Calculations on a Zn atom (neighbours O at 1.86, 1.89 and 1.91 Å; nearest metal Zn at 2.89 Å; 1.98 Å from the defect) at an O vacancy (charge +1; the missing O was bonded to 2 Ga and 2 Zn; nearest metals Ga at 1.8 Å, Zn at 2.0 Å, Zn at 2.2 Å, Ga at 2.3 Å and Ga at 3.2 Å) in amorphous Ga-Zn-O with Ga:Zn = 5:1 with HSE06 on r2SCAN geometries (remark: a learned potential made the glass; this form is never the stable one in HSE06) yield a net s spin on the atom (in its PAW sphere) of 0.005 electrons, a net p spin on the atom (in its PAW sphere) of 0.019 electrons and a net d spin on the atom (in its PAW sphere) of 0.013 electrons. Calculations on an isolated neutral Al–Mn atom pair (lowest-lying state found, measured from the free-atom dissociation limit) with scalar-relativistic PBE0 (remark: not checked against measurements) yield an interaction energy (1 Å apart) of 61.33 eV, an interaction energy (1.1 Å apart) of 39.07 eV, an interaction energy (1.2 Å apart) of 25.31 eV, an interaction energy (1.3 Å apart) of 16.52 eV, an interaction energy (1.4 Å apart) of 10.94 eV and an interaction energy (1.5 Å apart) of 7.254 eV. With HSE06 + Boltzmann transport with a constant relaxation time, we obtain for Pd$_4$La$_3$ (space group #148) (r2SCAN-optimized geometry) (remark: the same calculation in r2SCAN missed its lab check on Hall coefficients for a constant mean free path; the mean Hall coefficient's sign depends on the scattering that is assumed; so anisotropic that a polycrystal's value can lie far from the mean) an ordinary weak-field Hall coefficient at 295 K (negative if electron-like) (field along a) of 0.528 ×10⁻¹⁰ m³/C, an ordinary weak-field Hall coefficient at 295 K (negative if electron-like) (field along c) of 7.66 ×10⁻¹⁰ m³/C and an ordinary weak-field Hall coefficient at 295 K (negative if electron-like) (averaged over directions) of 2.91 ×10⁻¹⁰ m³/C. Calculations on the Mo(321)-mediated conversion of the SiOC(CH$_3$)(CHC(CH$_3$)(O)) adsorbate to acetylacetonate and Si adspecies (acac: acetylacetonate) with harmonic transition-state theory on r2SCAN+rVV10//rev-vdW-DF2 (remark: the same calculation in rev-vdW-DF2 missed its lab check on barriers) yield a log10 of the forward rate constant in s⁻¹ (200 °C) of 12.1, a log10 of the forward rate constant in s⁻¹ (300 °C) of 12.2, a log10 of the forward rate constant in s⁻¹ (400 °C) of 12.2 and a log10 of the backward rate constant in s⁻¹ (300 °C, per site at unit coverages) of 5.6. With optB88-vdW//r2SCAN+rVV10, we obtain for the reaction Hf(NMe2)4 → Hf(NMe2)3* + NMe2* (Hf(NMe2)4 = tetrakis(dimethylamido)hafnium) at a full inhibitor layer of acetic acid (bound by AcOH + OH* → C2H3O2* + H2O; 4.1 per nm²), less one molecule per cell, on amorphous MoO3 with 4.1 OH per nm² (a model of molybdenum's native oxide) (1.46 nm² cell) (remark: not checked against measurements; a structure isn't fully relaxed; from a constrained structure, not a true saddle; one patch of a glass that a learned potential made; the reference layer relaxed to a lower form) a transition-state energy (relative to the separated reactants) of -1.49 eV and a shift of the transition-state energy by the inhibitor (inhibited less uninhibited surface, each at its best site) of -0.12 eV. With r2SCAN+rVV10, we obtain for single Al atom on freestanding pristine monolayer 1T-PtSe$_2$ (remark: not checked against measurements; may not be converged; a trap on the path costs more to leave) a barrier to pass through the sheet from where it lands of 0.01 eV. With r2SCAN with semicore states, we obtain for an O atom (bonded to 4 Zn at 1.91 to 2.21 Å) in a-In–Ga–Zn–O with cation ratio In:Ga:Zn = 3:1:2 (melt-quench model no. 1, without defects) (remark: such values missed their lab check; a learned potential made the glass; the sign means little, as η is near 1) a quadrupole coupling C_Q of ¹⁷O of 2.22 MHz. Calculations on the reaction Ti(CH3)Cl3(g) + 4 Al(CH3)3(g) + 7/2 H2(g) → TiAl(s) + 3 Al(CH3)2Cl(g) + 7 CH4(g) with ωB97M(2) with measured sublimation enthalpies and rev-vdW-DF2's formation energy of the solid (remark: the same calculation in ωB97M-V missed its lab check) yield a reaction enthalpy at 298 K of -5.56 eV. Calculations on a surface Al atom (bonded to 6 Ru and 3 Al, and to S of the adsorbate; level with the adsorbate-free surface's top heavy atom) beside reacted COS (split into CO (on Ru) and S (on Al and Ru)) on bare, unpassivated (110) RuAl (coverage 1.00 × 10¹⁴ cm⁻²) with r2SCAN ΔSCF on r2SCAN+rVV10 geometries (remark: its lab check passed, but had no case like this; its calibration, in a metal, may not carry over; other products may be lower) yield a core-level Al 2p3/2 binding energy (from the Fermi level, calibrated to one measured line) of 72.32 eV. With GGA-PBEsol, we obtain for polar orthorhombic (Pca21) HfO2 with Er on 6.25% of the cation sites and compensating vacancies on 1.56% of the O sites (stress-free, one quasi-random Hf30Er2O63 cell, single domain, axis 1 the long one and 3 along the polarization as counted from fluorite) (remark: not checked against measurements) a piezoelectric constant e33 of -1.25 C/m², a piezoelectric constant e31 of -1.31 C/m², a piezoelectric constant e32 of -1.33 C/m², a piezoelectric constant e15 of -0.19 C/m² and a piezoelectric constant e24 of 0.65 C/m². With GGA-PBEsol, we obtain for substitutional Mn (Ni site) at the (110) twin boundary of NiSi in the MnP structure (number of solute atoms per unit GB area = 2.94 nm⁻²) (remark: the functionals differ on the solute's moment) a magnetic moment of the Mn solute of 1.01 μB. Calculations on the reaction [C6H5O]* + MoCl5 → Cl* + [C6H5O]MoCl4 at a full inhibitor layer of phenol (bound by phenol + OH* → C6H5O* + H2O; 3.6 per nm²) on a-Al$_2$O$_3$ with a surface OH coverage of 7.2 per nm² (A = 1.11 nm², P = 10 Pa) with transition-state theory on r2SCAN+rVV10 (remark: not checked against measurements; from a constrained structure, not a true saddle; one patch of a glass that a learned potential made; the constraint may raise the top; the products lie above the transition state; the slab has a lower form; with estimated vibrations) yield a log10 of the net rate per site in s⁻¹, ignoring competing reactions (250 °C) of -5.2, a log10 of the net rate per site in s⁻¹, ignoring competing reactions (400 °C) of -4.6 and a log10 of the net rate per site in s⁻¹, ignoring competing reactions (550 °C) of -4.2.